{"formula": "Ba4Ir2O9", "sg": "P-3m1", "xc": "r2SCAN", "centroid of the phonon DOS [cm⁻¹]": 274, "first-moment Debye temperature [K]": 525, "largest phonon band gap [cm⁻¹]": 129, "ZPVE [meV per atom]": 50.9, "specific heat c_v at 298 K [J/(g K)]": 0.290}
{"formula": "BaLaBiNiO6", "sg": "No. 1", "xc": "r2SCAN+U", "Ba-projected mean phonon frequency [cm⁻¹]": 115, "La-projected mean phonon frequency [cm⁻¹]": 118, "Bi-projected mean phonon frequency [cm⁻¹]": 163, "Ni-projected mean phonon frequency [cm⁻¹]": 205, "O-projected mean phonon frequency [cm⁻¹]": 360}
{"formula": "CoMnCrO4", "sg": "No. 91", "xc": "r2SCAN+U", "Co-projected mean phonon frequency [cm⁻¹]": 208, "Mn-projected mean phonon frequency [cm⁻¹]": 286, "Cr-projected mean phonon frequency [cm⁻¹]": 323, "O-projected mean phonon frequency [cm⁻¹]": 459}
{"formula": "SrZnO2", "sg": "Pnma", "xc": "r2SCAN", "Sr-projected mean phonon frequency [cm⁻¹]": 146, "Zn-projected mean phonon frequency [cm⁻¹]": 192, "O-projected mean phonon frequency [cm⁻¹]": 369}